Calculated properties

The etch step (*Si)2(*SiH)Si(NH2) + HBr(g) → (*Si)2SiBr(NH2) + *SiH2 (HBr breaking the Si-Si dimer bond) on Si(100)-(2×1) saturated with coadsorbed NH₂ and H (one of each per dimer, NH₂ in a same-side arrangement along the row) (1.18 nm² cell) was studied in RPBE//r2SCAN+rVV10 (remark: not checked against measurements; a proton is already shared or passed in the adsorbed state), where its adsorption energy of the pre-reaction complex (negative if exothermic) equals -0.50 eV.

Within r2SCAN+rVV10, the reaction O-SiH(NMe2)2* + OH → O-SiH(NMe2)(OH)* + NMe2 (ligand's substitution by a radical; following O-H* + SiH(NMe2)3 → O-SiH(NMe2)2* + HNMe2; the grafted Si is bonded to one O of the surface) on α-cristobalite SiO2(101) with 4.9 single silanols per nm² (1.63 nm² cell) (remark: not checked against measurements; an electron probably moves, or a bond changes, on adsorption; the surface has already gained unpaired spins) is found to have an energy of adsorption of the unreacted species (exothermic taken as negative) of -2.05 eV.

Within HSE06-D3(BJ)//r2SCAN+rVV10, the etch step (*Ge)(*Si)SiCl2 + Cl2(g) → (*Ge)SiCl3 + *SiCl (Cl2 breaking the Si-Si back bond; once the site has reacted with 1 Cl2) on Si₀.₅Ge₀.₅(100)-2×1 capped with one Cl per dimer atom (1.22 nm² cell) (remark: not checked against measurements; includes the strain of a crowded layer; one random arrangement of the alloy) is found to have an adsorption energy of the unreacted molecule (negative = exothermic) of -0.20 eV and a reaction energy ΔE_r from the isolated reactants to the product of -2.71 eV.

Within r2SCAN+rVV10, the reaction H2(g) + Cl* → H* + HCl(g) (exchange with a surface group; the molecule's H atom bonds to the surface group's Cl atom, and the rest of the molecule stays on the surface) at a surface In atom on H-passivated InN(0001), except at the reaction site (H on three top atoms in four, a neighbouring In bears H, 1.30 nm² cell) (remark: not checked against measurements) is found to have a precursor-state adsorption energy before reaction (negative = bound) of -0.20 eV and a reaction energy from separated reactants to separated products of 1.38 eV.